Simulation summary

The Sc_Ga–N_i center in wurtzite GaN (P63mc, #186) (charge +1, spin 1, about Cs symmetry, nucleus: Ga with 4 N at 1.90 to 1.93 Å, 1.93 Å from the atom with the most spin) was studied in DD-PBE0 on HSE06 geometries (remark: the isotropic part lacks core polarization), where its isotropic ⁶⁹Ga hyperfine coupling a equals 41.0 MHz and its axial ⁶⁹Ga hyperfine coupling b (A∥ = a + 2b) equals 14.0 MHz.